Computed values

low-density amorphous structure of InGaZnO4 at 4.75 grams per cubic centimetre, O atom (bonded to 2 Ga and 1 Zn; 3.82 Å from the defect) at interstitial H (charge +1; as a hydroxyl; nearest metals Zn at 2.6 Å, In at 2.6 Å, In at 2.7 Å, Ga at 3.3 Å and Ga at 3.6 Å) by DFT-r2SCAN (remark: such values missed their lab check; a learned potential made the glass; includes a lasting rearrangement of the glass) → quadrupole coupling C_Q of ¹⁷O 5.84 MHz, field-gradient asymmetry η 0.37